[DD-RSH-CAM] monoclinic Ga2O3, point defect Br_{O}, Wyckoff letter i, multiplicity 4, bonded to 3 Ga, mean bond length 1.91 Å: distance from the Br atom to its nearest neighbour, Ga (charge +2) = 2.57 Å, displacement of the Br atom from the lattice site (charge +2) = 0.55 Å, distance from the Br atom to its nearest neighbour, Ga (charge +1) = 2.42 Å, displacement of the Br atom from the lattice site (charge +1) = 0.49 Å